First-principles data

DFT (r2SCAN) predicts that CdAl₂S₄ (Pnma) has an E_f of -1.13 eV/atom. DFT (r2SCAN) gives Ba₂GaSbO₆ (Fm3̄m) an E_f of -2.41 eV/atom. hybrid DFT (HSE06) predicts that LiInSn₂N₄ (I4̄2m) has an E_f of 0.02 eV/atom. r²SCAN+D4 predicts that TeSe₂ (P3̄m1) has an E_f of 0.01 eV/atom. DFT (r2SCAN) predicts that RbKO (Pnma) has an E_f of -1.11 eV/atom. r²SCAN+rVV10 predicts that IrZnAl2 (P4/mmm) has an E_f of -0.42 eV/atom. DFT (r2SCAN) gives Cd2Cr3IrS8 (P4332) an E_f of -0.90 eV/atom. r²SCAN+D4 predicts that Ta₄Se₉ (R3m) has an E_f of -0.77 eV/atom.